At the DFT-r2SCAN level, an O atom (bonded to 1 Ga and 2 Zn; to 2 Ga and 2 Zn without the defect; 3.03 Å from the defect) at interstitial H (charge -1; as H on metal; nearest metals Ga at 1.6 Å, Ga at 2.4 Å, Zn at 2.5 Å, Zn at 3.0 Å and In at 3.5 Å) in amorphous In-Ga-Zn oxide (In:Ga:Zn = 2:2:1) (remark: such values missed their lab check; a learned potential made the glass; usually not the lowest form at this charge; includes a lasting rearrangement of the glass) shows a quadrupole coupling C_Q of ¹⁷O of 3.87 MHz and a field-gradient asymmetry η of 0.81.

At the LAK on r²SCAN geometries level, an O atom (bonded to 1 In and 3 Zn; to 4 Zn without the defect; 2.80 Å from the defect) at interstitial H (charge -1; as a hydroxyl; nearest metals Ga at 2.5 Å, Zn at 2.6 Å, Zn at 2.7 Å, In at 2.7 Å and Zn at 2.8 Å) in InGaZnO4 quenched into the amorphous state at 270 K ps⁻¹ (remark: such values missed their lab check; a learned potential made the glass; it may ionize in a larger cell; metals trap two of the electrons, and in HSE06 such forms are almost never as stable as charge +1; includes a lasting rearrangement of the glass) shows a quadrupole coupling C_Q of ¹⁷O of 2.77 MHz.

At the HSE06 on r²SCAN geometries level, an O atom (bonded to 2 In and 1 Zn; 3.61 Å from the defect) at interstitial H (charge -1; as H on metal; nearest metals In at 1.8 Å, Ga at 2.2 Å, Ga at 2.7 Å, Zn at 3.1 Å and In at 3.1 Å) in amorphous InGaZnO_x (In/Ga/Zn molar ratio 1/2/1) (remark: such values missed their lab check; a learned potential made the glass; usually not the lowest form at this charge) shows a quadrupole coupling C_Q of ¹⁷O of 5.91 MHz.

According to HSE06 on r²SCAN geometries, an O atom (bonded to 1 In and 3 Zn; 2.70 Å from the defect) at interstitial H (charge -1; as a hydroxyl; nearest metals Zn at 2.2 Å, Zn at 2.4 Å, Zn at 2.4 Å, Zn at 2.4 Å and Zn at 2.4 Å) in non-crystalline In-Zn oxide of metal composition In:Zn = 1:3 (remark: such values missed their lab check; a learned potential made the glass; it may ionize in a larger cell; metals trap two of the electrons, and in HSE06 such forms are almost never as stable as charge +1) has a quadrupole coupling C_Q of ¹⁷O of -0.81 MHz.